Computed values

| crystal | symmetry | functional | r2SCAN electronic dielectric constant | measured |
|---|---|---|---|---|
| Sn3GeO8 | P3221 | DFT (r2SCAN) | 3.37 | - |
| GaTiTaO$_6$ | Pna2$_1$ | DFT (r2SCAN) | 5.17 | - |
| BiCdO$_2$Cl | P2$_1$/m | DFT (r2SCAN) | 4.43 | - |
| Cu$_2$InAlSe$_3$S | P1 | DFT (r2SCAN) | 8.06 | - |
| AgMg$_2$GaTe$_4$ | I$\bar{4}$2m | DFT (r2SCAN) | 6.75 | - |
| KSbP$_2$Se$_6$ | P2$_1$ | DFT (r2SCAN) | 6.74 | - |
| wolframite-type ScNbO4 | P2/c | DFT (r2SCAN) | 4.99 | - |
| Mg4Te3S | R3m | DFT (r2SCAN) | 4.76 | - |
| Ag$_2$CdSiS$_4$ | I$\bar{4}$2m | DFT (r2SCAN) | 5.86 | - |
| Ag$_2$Ga$_2$TeS$_3$ | C2 | DFT (r2SCAN) | 7.09 | - |
| NaSmTe2 | R-3m | DFT (r2SCAN) | 6.70 | - |
| RuSbS | P2$_1$/c | DFT (r2SCAN) | 18.11 | - |
| zinc-blende calcium sulfide | - | DFT (r2SCAN) | 3.41 | - |
| YBiO$_3$ | R3c | DFT (r2SCAN) | 4.87 | - |
| GaAlSb$_2$ | P$\bar{4}$m2 | DFT (r2SCAN) | 12.54 | - |
| Ta$_2$O$_5$ (tantalum pentoxide) | C2 | DFT (r2SCAN) | 5.49 | Ta2O5 (phase not stated): electronic permittivity 4.84 (refractive index squared) |